Simulation summary

* B2H6 on hydroxylated β-Ga2O3(010) with 5.8 nm⁻² terminal and 5.8 nm⁻² bridging OH, non-dissociative adsorption, θ = 0.73 nm⁻²: r²SCAN+rVV10 deformation energy of the surface 0.03 eV, E_def(adsorbate) 0.01 eV, adsorbate-slab interaction energy, excluding deformation energies -0.48 eV, nonlocal vdW term of the adsorption energy -0.23 eV
* GaN, pair made of Mn on the Ga site and F on the N site, spin state with total moment 4 μB for defect charge 0 and 5 μB for defect charge -1: HISS (remark: one charge is never the lowest (negative U); may be a broken-symmetry spin state; it has rearranged away from the named sites; from an extrapolated curve; such barriers missed their lab check, and real ones can be far lower) classical thermal barrier for hole capture from the 1D configuration-coordinate model, starting charge state -1 1.24 eV
* a-InGaZnO (In:Ga:Zn = 3:1:1), O atom (bonded to 3 In and 1 Zn; 3.44 Å from the defect) at interstitial H (charge +1; as a hydroxyl; nearest metals In at 2.5 Å, Ga at 2.6 Å, In at 2.7 Å, In at 2.7 Å and In at 2.7 Å): DFT (r2SCAN) (remark: such values missed their lab check; a learned potential made the glass) NQCC C_Q for ¹⁷O 1.89 MHz, EFG asymmetry parameter η 0.33
* HfO2 (space group Pca2_1), pair made of Ta on the Hf site and Al on the Hf site, charge -1, spin 1/2, about C1 symmetry, nucleus: O with 1 Ta at 2.04 Å and 2 Hf at 2.10 to 2.15 Å, 2.04 Å from the atom with the most spin: DD-PBE0 on HSE06 geometries (remark: the electron may be partly the host's own) Fermi contact hyperfine coupling a_iso of ¹⁷O 3.63 MHz, ¹⁷O anisotropic HFCC A_aniso (A∥ = A_iso + 2A_aniso) -4.12 MHz, quadrupolar coupling constant χ of oxygen-17 2.66 MHz, Voronoi spin population of the atom 0.045 electrons
* CH3C(O)2CHC(CH3)O* + O* → CH3C(O)2CHC(CH2)O* + OH* on Rh(100): optB88-vdW//rev-vdW-DF2 (remark: the same calculation in rev-vdW-DF2 missed its lab check; a lower path, on which other bonds change too, may exist) activation barrier from reactants adsorbed at infinite separation 0.92 eV
* adsorbate-free β-Si3N4(0001) surface, gain peak (mostly the symmetric C-H stretch of CH3 bonded to N) in the infrared difference spectrum (after less before, reacting groups only, field normal to the surface, 20 cm-1 line width) of the step SiMe3(NMe2) → SiMe3* + NMe2*, A_cell = 1.5 nm²: r²SCAN+rVV10 (remark: not checked against measurements; the product may have lower forms) gain in integrated IR intensity per cell, taken as that of one line of matching height 46 km/mol
* 4H-SiC (space group P63mc), Be on Si's site next to Be on Si's site, 4H polytype, charge -1, spin 1/2, on the hexagonal site of Si and the hexagonal site of Si, about C1 symmetry, nucleus: Be with 3 C at 1.80 to 1.81 Å, part of the defect, 3.86 Å from the atom with the most spin: hybrid DFT (HSE06) ⁹Be hyperfine eigenvalue with the smallest magnitude -0.20 MHz, middle in absolute value of the three ⁹Be principal hyperfine couplings 0.26 MHz, ⁹Be hyperfine tensor principal value of greatest absolute size 0.42 MHz
* α-cristobalite SiO2(101) slab with 4.9 single Si–OH groups per square nanometer of surface, reaction O-AlCl(OH)* + H2O → O-Al(OH)2* + HCl (co-reactant's ligand exchange; following O-H* + AlCl3 → O-AlCl2* + HCl and then O-AlCl2* + H2O → O-AlCl(OH)* + HCl; the grafted Al is bonded to one O and one OH of the surface), lateral cell size 1.63 nm²: r²SCAN+rVV10 (remark: this method missed its lab check on barriers; a higher saddle may lie on the way) energy barrier relative to the adsorbed reactants 0.95 eV, relative energy of the TS (separated reactants = 0) -0.04 eV, reverse barrier from an intermediate 0.63 eV, overall barrier E_b (biggest climb from any state to a downstream state, up to and including desorption) 1.33 eV
* inward diffusion of O at the Ru(10-10) surface, the most weakly bound atom of an adsorbed layer of 4.3 O atoms/nm² (3 per cell), with the others left on the surface, from its most stable site up to 2.15 Å deep to that 2.15 to 4.3 Å deep: RPBE on rescaled rev-vdW-DF2 geometries (remark: not checked against measurements; not the effective barrier, as the route passes a lower minimum that would trap the atom) saddle-point energy relative to the initial site, ZPE not included 1.85 eV
* the reaction Mo(acac)* + H* → Mo* + Hacac* on Mo(111), Hacac: acetylacetone (enol), acac: acetylacetonate: rev-vdW-DF2 (remark: this method puts whole depositions too far uphill) ΔE of reaction with adsorbates at infinite separation 1.01 eV
* amorphous In-Zn-O with In:Zn = 1:3, H atom (neighbours Zn at 1.63 Å (which has 3 O), Zn at 1.68 Å (4 O); nearest O at 2.45 and 2.77 Å) at interstitial H (charge -1; as H on metal; nearest metals Zn at 1.6 Å, Zn at 1.7 Å, Zn at 2.8 Å, Zn at 3.1 Å and Zn at 3.2 Å): HSE06 on r²SCAN geometries (remark: such values missed their lab check, which had only other elements; a learned potential made the glass; usually not the lowest form at this charge; includes a lasting rearrangement of the glass) ²H C_Q 0.085 MHz, EFG asymmetry parameter η 0.19
* HfZrO4 (space group Pc), Al on Zr's site next to Ti on Hf's site, polar orthorhombic phase, Hf and Zr in alternate (001) planes, charge 0, spin 1/2, about C1 symmetry, nucleus: Zr with 7 O at 2.03 to 2.46 Å, 2.46 Å from the atom with the most spin: hybrid DFT (HSE06) (remark: a lower, rearranged state exists; the isotropic part lacks core polarization) axial hyperfine parameter b of ⁹¹Zr (defined by A∥ = a + 2b) -0.20 MHz
* rutile GeO2 (P42/mnm) with Nb on 2.08% of the Ge sites (7.5×10²⁰ cm⁻³), periodic array of neutral dopants, at the undoped r2SCAN lattice, no spin-orbit coupling: DFT (r2SCAN) (remark: not checked against measurements) mean energy of the second-lowest majority-spin Nb d level in the conduction band relative to the VBM 4.22 eV, onset of the second-lowest majority-spin Nb d-derived conduction-band level above the VBM 4.19 eV, upper band edge of the 2nd-lowest Nb d level (majority spin) in the CB above the VB edge 4.23 eV, occupation of the second-lowest resonant Nb d level in the conduction band, spin-majority channel 0.0 %, Nb weight of the second-lowest majority-spin Nb d level in the CB 76 %
* amorphous In-Ga-Zn oxide (In:Ga:Zn = 1:4:1), Ga atom (bonded to 4 O; 2.76 Å from the defect) at an O vacancy holding one H (charge -1; as H on metal; the missing O was bonded to 1 In, 1 Ga and 1 Zn; nearest metals Zn at 2.2 Å, Ga at 2.2 Å, In at 2.5 Å, Ga at 2.8 Å and Zn at 3.1 Å): HSE06 on r²SCAN geometries (remark: such values missed their lab check; a learned potential made the glass; it may ionize in a larger cell; metals trap two of the electrons, and in HSE06 such forms are almost never as stable as charge +1) ⁷¹Ga quadrupole coupling C_Q (eQV_zz/h) 17.5 MHz
* MgZnO2 (space group Pmc2_1), Re on the Mg site, chemically ordered alloy: hybrid DFT (HSE06) free-to-bound emission linewidth at 300 K (hole capture in charge state +2) 0.67 eV
* a-InGaZnO (In:Ga:Zn = 1:1:4), Ga atom (bonded to 4 O; to 5 O without the defect; 2.32 Å from the defect) at an O vacancy (charge +2; the missing O was bonded to 1 In, 1 Ga and 2 Zn; nearest metals Zn at 2.1 Å, Zn at 2.3 Å, Ga at 2.3 Å, In at 2.6 Å and Ga at 2.9 Å): DFT (r2SCAN) (remark: not checked against measurements; a learned potential made the glass; without the cell's charged background, about 0.2 eV higher per unit of positive charge; with the core hole its sign may differ) initial-state ΔBE(Ga 1s) vs. the Ga mean in the defect-free film 0.56 eV, ΔE_B(Ga 1s, initial state) with respect to the same site in the defect-free cell 0.30 eV
* an O vacancy near the interface of amorphous Al2O3 on monolayer WSe2, 1.7 Å into the amorphous Al2O3 from interface 1, at a site bonded to 3 Al: r²SCAN+rVV10 (remark: one site in one model; shallow levels aren't counted) charge state stable throughout the bandgap of single-layer WSe2 0.00 e
* Ge4Se3S (space group P-1), Co on the Ge site, ordered alloy, 2i site coordinated by 1 S and 2 Se, mean distance 2.53 Å: hybrid DFT (HSE06) (remark: this method missed its lab check on levels) zero-phonon line for hole capture in charge state -1 0.97 eV, relaxation energy for hole capture in charge state -1 0.32 eV, average phonon energy for hole capture in charge state -1 16 meV, lower limit on the Huang–Rhys factor for hole capture by a center of charge -1 19.6, classical hole capture barrier (q = -1) 0.32 eV, photoluminescence peak energy for radiative recombination of a valence-band hole with the defect in charge state -1 0.65 eV
* aqueous-phase scission of the indium–phosphorus bond in In(OH)2(H2O)-PH2 (a molecular model for InP) by HF, with 2 extra explicit water molecules and 1 M etchant, route where the new group first attaches to the metal: DLPNO-CCSD(T)/CBS//B3LYP-D4 plus ωB97M-V/SMD solvation (remark: this method missed its lab check; includes the metal's uptake of water; the metal may hold too few waters) reactant-complex free energy at 25 °C, referenced to the free reactants -4.7 kJ mol⁻¹, Gibbs free energy change from the isolated reactants to the first transition state, which involves hydrogen transfer, at 25 °C 74.1 kJ mol⁻¹, Gibbs free energy of Int-1 referenced to reactants at infinite separation, bond whole, no new group besides water on the metal, T = 25 °C 29.6 kJ mol⁻¹, Gibbs energy of the second transition state relative to the separated reactants, In–F forms and In–O breaks, 25 °C 53.1 kJ mol⁻¹, ΔG of the second intermediate vs. separated reactants (bond intact, new ligand other than H2O on the metal, 25 °C) 12.6 kJ mol⁻¹, ΔG(separated reactants → In-P cleavage TS3) at 25 °C 14.7 kJ mol⁻¹
* initial complex formed between Ti(OH)F3 and H2O in the gas phase before protolytic cleavage to Ti(OH)2F2 and HF, singlet spin state: PW6B95-D3(BJ)//ωB97X-D3(BJ) (remark: not checked against measurements) enthalpy relative to the separated reactants at 298 K -40.3 kJ mol⁻¹
* zircon-type HfSiO4, pair made of a Si-on-Hf antisite defect and a Si-on-Hf antisite defect, charge +2, C1 symmetry, atom: the other of the defect's two Si, with 4 O as neighbours: DFT (r2SCAN) (remark: further local modes may be missing) Einstein wavenumber ν̃_E in the stiffest direction with the remaining atoms held fixed 750 cm^-1, middle principal Einstein frequency of the atom with the rest of the lattice held fixed 647 cm^-1, Einstein wavenumber along the softest principal axis (all other atoms fixed) 559 cm^-1
* HfH(NH2)F adsorbate on the Hf/N-terminated HfN(100) facet: rev-vdW-DF2 q_Bader(ads) -0.50 e, adsorbate-induced work function change, one adsorbate per 1.03 nm² 0.03 eV, harmonic ν_max of the adsorbate 3414 cm^-1
* ZrO2 glass, reaction Zr-O + CH3OH → Zr-OCH3 + H-O of one molecule with one Zr-O bond, one 2.18 Å Zr–O bond selected for low product energy, attacked Zr with 6 O neighbours, leaving O with 4 Zr neighbours at 100°, 103° and 106° to the bond: transition-state theory on r²SCAN+rVV10 (remark: not checked against measurements; a learned potential made the glass; other bonds change too; the search is unsure in glasses with a metal; the attacked bond doesn't fully break; no tunnelling or back reaction) log10 of the first-order rate constant in s⁻¹ at 400 °C for a molecule adjacent to the bond 3.2, log10 per-bond rate (s⁻¹, equilibrated with 1 bar of gas, 400 °C) -9.7, log10 of the first-order rate constant in s⁻¹ at 900 °C for a molecule adjacent to the bond 7.5, log10 per-bond rate (s⁻¹, equilibrated with 1 bar of gas, 900 °C) -4.1
* BaF2(111) surface, reaction Ba* + F* + CH3OH(g) → Ba(OCH3)* + HF(g) at a top Ba atom (originally bonded to 7 F), A = 1.48 nm² per surface cell: r²SCAN+rVV10 (remark: not checked against measurements) ΔE_rxn for the ligand-uptake step 0.91 eV
* gaseous TeMe(vinyl), name: methyl(vinyl)tellurium: G0W0@ωB97X-D3(BJ)//ωB97X-D3(BJ) E_B of occupied level 1 (numbered from the HOMO, degenerate levels grouped) 7.7 eV
* the reaction Cu(CH3)* + H* → Cu* + CH4* on Al/Cu-terminated η2-CuAl(001) (axes b < c < a): optB88-vdW//rev-vdW-DF2 (remark: the same calculation in rev-vdW-DF2 missed its lab check; a lower minimum lies just before the saddle) activation barrier from reactants adsorbed at infinite separation 1.20 eV
* gaseous AlH2(OSiMe3), name: dihydrido(trimethylsiloxo)aluminium: binary-encounter-Bethe (BEB) theory on G0W0 levels//ωB97X-D3(BJ) (remark: not checked against measurements) energy of the electron-impact ionisation cross-section maximum 70 eV
* two-step thermal ALD of Cu on Cu(111), with a [CuCl]3 dose followed by a (CH3)2NNH2 dose, doses: 10 Pa for 2 s then 100 Pa for 10 s, with 5 s purges: a mean-field microkinetic model on optB88-vdW//rev-vdW-DF2 (worse than guessing on published processes) (remark: this model missed its lab check; growth may be false or begin too cold, as the functionals may put it too far downhill; self-limited growth) net GPC (Cu, 400 °C) 6.1 atoms/nm²
* the gas-phase oxidative addition RhH(PF3)3 + SiH4 → RhH2(SiH3)(PF3)3: PW6B95-D3(BJ)//ωB97X-D3(BJ) (remark: the same calculation in ωB97M-V missed its lab check on transition metals' reaction enthalpies) enthalpy of reaction at 298 K -71.9 kJ mol⁻¹
* CH2C(C)O adsorbate on the Al/Ru-terminated RuAl(110) facet: optB88-vdW//rev-vdW-DF2 (remark: the same calculation in rev-vdW-DF2 missed its lab check) formation energy relative to CH4(g), H2O(g) and H2(g) 3.22 eV
* P (space group Cmce), black phosphorus structure, a < c < b, uniaxial tension along [100], other stresses relaxed: r²SCAN+rVV10 (remark: past the first instability in r2SCAN+rVV10) σ_true at 22.5% tensile strain 19.6 GPa, σ_true at 25% tensile strain 20.0 GPa, σ_true at 27.5% tensile strain 19.9 GPa, σ_true at 30% tensile strain 19.4 GPa
* Si0.5Ge0.5(100), OH-terminated Si and H-terminated Ge in each dimer, on alternate sides of the row, etch step (*GeH)(*Si)2Si(OH) + HF(g) → (*Si)2SiF(OH) + *GeH2 (HF breaking the Si-Ge dimer bond), before the step the site Si has bonds of 1.66 (to O), 2.35 and 2.37 (to Si) and 2.47 Å (to Ge), 1.22 nm² slab cell: rev-vdW-DF2//r²SCAN+rVV10 (remark: not checked against measurements; one random arrangement of the alloy) E_ads before reaction (negative = bound) -0.64 eV, energy of reaction, separated reactants to product -1.39 eV